{"formula": "Ru(dmbd)(CO)3 adsorbed on Ru(0001) precovered with 7.5 NH per nm²", "case": "1.59 nm² cell, dmbd: 2,3-dimethylbutadiene", "xc": "RPBE//rev-vdW-DF2", "remark": "the same calculation in rev-vdW-DF2 missed its lab check on clean surfaces", "adsorption energy (negative if bound) [eV]": 0.62}
{"formula": "α-quartz silicon dioxide", "case": "Mg-B pair (Mg_{Si}–B_{Si}), defect charge -1, C1 point symmetry", "xc": "RPBE at r2SCAN's lattice", "mean distance from B to 3 O neighbours (for the defect's B) [Å]": 1.373}
{"formula": "bare W(110)", "case": "reaction [C2H6N]* + HfCl4 → Cl* + [C2H6N]HfCl3 at a full inhibitor layer of tris(dimethylamino)(methyl)silane (bound by SiMe(NMe2)3 → SiC5H15N2* + C2H6N*; 1.3 per nm²), 1.48 nm² cell, gas at 10 Pa", "xc": "transition-state theory on rev-vdW-DF2//r2SCAN+rVV10", "remark": "not checked against measurements; an unconfirmed saddle; with estimated vibrations", "log10 of the net rate per site in s⁻¹, ignoring competing reactions (150 °C)": -17.0, "log10 of the net rate per site in s⁻¹, ignoring competing reactions (250 °C)": -14.0, "log10 of the net rate per site in s⁻¹, ignoring competing reactions (350 °C)": -12.0}
{"formula": "antipolar orthorhombic (Pbca) HfO2 with Si on 6.25% of the cation sites", "case": "clamped to the polar phase's (111) plane at +3% biaxial strain, in its own lowest orientation, one quasi-random Hf30Si2O64 cell", "xc": "DFT-LDA", "remark": "not checked against measurements", "energy relative to the monoclinic film [meV per formula unit]": 78.5}
{"formula": "gas-phase reaction TeH(NHMe) → TeH + NHMe", "xc": "a collision-limit estimate on ωB97M-V//PBE0-D3(BJ)", "remark": "not checked against measurements; spin-orbit coupling is treated only roughly", "log10 of an upper bound on the high-pressure rate constant in s⁻¹ (200 °C)": -2.6, "log10 of an upper bound on the high-pressure rate constant in s⁻¹ (300 °C)": 0.9, "log10 of an upper bound on the high-pressure rate constant in s⁻¹ (400 °C)": 3.3}
{"formula": "Si–N bond cleavage by F⁻ in the silicon nitride cluster model Si(NH2)(OH)2-NH2 in aqueous solution", "case": "3 extra explicit H2O, [etchant] = 1 M, associative pathway", "xc": "LC-ωPBE-D3(BJ)/SMD//B3LYP-D4", "remark": "this method missed its lab check", "Gibbs energy of the fourth transition state relative to the separated reactants (Si-N breaks, 25 °C) [kJ/mol]": 37.8, "Gibbs energy of the product complex relative to the separated reactants (25 °C) [kJ/mol]": -5.6}
{"formula": "amorphous InGa3Zn2O8 capped with amorphous HfO2", "case": "O atom (bonded to 3 Hf at 2.05 to 2.12 Å; 5.5 Å into the amorphous HfO2 from the interface) in a stack", "xc": "HSE06 hybrid DFT", "remark": "one small model of the interface", "intrinsic-atomic-orbital (IAO) charge of O (ground state) [e]": -0.77}
{"formula": "monoclinic zirconium dioxide", "case": "F-Cl pair (F_{i}–Cl_{O}), charge 0, on the O site with 3 Zr at 2.05 to 2.16 Å, atom: Zr with 6 O at 2.05 to 2.34 Å, 1 F at 2.35 Å and 1 Cl at 2.90 Å, 2.2 Å from the defect", "xc": "r2SCAN meta-GGA", "Bader charge of Zr (ground state) [e]": 2.66, "change in the Bader charge of Zr (from the perfect crystal) [e]": 0.00}
{"formula": "hydroxylated m-HfO2(-111) (2.3 terminal OH and 2.3 μ-OH per nm²)", "case": "band of the bend of OH bonded to two Hf (the lower in wavenumber of 2 such; one mode per cell) at the reacting site after the step O-H* + SiMe2(NMe2)2 → O-SiMe2(NMe2)* + HNMe2, in-plane cell area of 1.3 nm²", "xc": "DFT (PBEsol)", "remark": "not checked against measurements; the product may have lower forms; rough, from few k-points", "infrared intensity (per cell, summed over both in-plane directions) [km/mol]": 17}
{"formula": "gas-phase ion-pair formation e⁻ + AlCl(NMe2) → AlCl⁻ + NMe2⁺ + e⁻", "xc": "ωB97M-V//ωB97X-D3(BJ)", "remark": "not checked against measurements; a ground state's spin is unsure; the ion is taken intact, though it has a lower isomer", "thermochemical threshold energy at 0 K [eV]": 10.50}
{"formula": "germanium-I", "case": "Zn on a lattice site (Zn_{Ge}), q = -2", "xc": "DFT (PBEsol)", "remark": "the host's gap nearly or wholly closes in this functional; sensitive to a small gap between the defect's levels", "stretching force constant between Zn and Ge (the 4 nearest Ge) [eV/Å²]": 6.3}
{"formula": "the gas-phase ion-pair formation e⁻ + FeBr2(CO)2 → FeBr(CO)2⁺ + Br⁻ + e⁻", "xc": "r2SCAN-D4//ωB97X-D3(BJ)", "remark": "not checked against measurements", "thermochemical threshold energy at 0 K [eV]": 7.45}
{"formula": "RuAl (ruthenium aluminide)", "sg": "Pm-3m, No. 221", "case": "Zn diffusing by the vacancy mechanism, Ru-substitutional, in a pair with V_Ru, rich limits at Δμi = 0 or zero vacancy formation energy, whichever is reached first, without other compounds", "xc": "PBEsol on r2SCAN geometries", "remark": "the same calculation in r2SCAN missed its lab check; an upper bound; diffusion in real samples may be far faster", "activation energy of diffusion with equilibrium vacancies (Ru-rich) [eV]": 4.04, "activation energy of diffusion with equilibrium vacancies (Al-rich) [eV]": 2.78}
{"formula": "the transition state for diffusion of C into the Al/Sc-terminated Al3Sc(111) surface", "case": "1.1 C atoms/nm², between its most stable site up to 2.15 Å deep and that 2.15 to 4.3 Å deep", "xc": "rev-vdW-DF2", "vibrational frequency of C in the fixed host (lower of two modes across the path) [cm⁻¹]": 401, "vibrational frequency of C in the fixed host (higher of two modes across the path) [cm⁻¹]": 729}
{"formula": "clean copper (111) surface", "case": "reaction [C4H9S]* + RuCp2 → C5H5* + [C4H9S]Ru(C5H5) (RuCp2 = bis(cyclopentadienyl)ruthenium) at a full inhibitor layer of butanethiol (bound by BuSH → C4H9S* + ½ H2; 6.1 per nm²), less one molecule per cell,, lateral cell area 1.48 nm², under 10 Pa of gas", "xc": "transition-state theory on optB88-vdW//r2SCAN+rVV10", "remark": "not checked against measurements; from a constrained structure, not a true saddle; the products lie above the transition state; the top may be a constrained point on the way into the layer; with estimated vibrations", "log10 of the rate constant of the reaction from the adsorbed state in s⁻¹ (250 °C)": -9.8}
{"formula": "OH-terminated amorphous Al2O3 (7.2 OH nm⁻²)", "case": "inhibitor layer of ethanethiol (bound by EtSH + OH* → C2H5S* + H2O), A = 1.11 nm² per cell", "xc": "HSE06-D3(BJ)//r2SCAN+rVV10", "remark": "r2SCAN+rVV10 missed its lab check on layers' densities and losses; one patch of a glass that a learned potential made; the full layer is unfavourable at 200 °C and 100 Pa; the slab has a lower form", "reaction energy per added molecule (from 3.6 to 4.5 per nm²) [eV]": 0.07, "reaction energy per added molecule (from 4.5 to 5.4 per nm²) [eV]": 0.54}